DFT results

crystal & system & method & remark & mean initial-state Ga 2p core-electron binding energy shift (ΔCEBE) induced by the defect on 2 atoms lying 3.4 Å from its centre [eV] \\
\hline
Al2O3/Al0.25Ga0.75N(0001) stack & interstitial H (charge +1; 5.4 Å into the Al0.25Ga0.75N from the interface at the N face (000-1) of Al0.25Ga0.75N; nearest its centre are H at 0.0 Å, N at 1.0 Å and Ga at 1.9 Å) in a stack & PBEsol on HSE06 geometries & atoms' shifts narrowly missed their lab check; one small model of the interface; the glass has partly ordered & 0.38 \\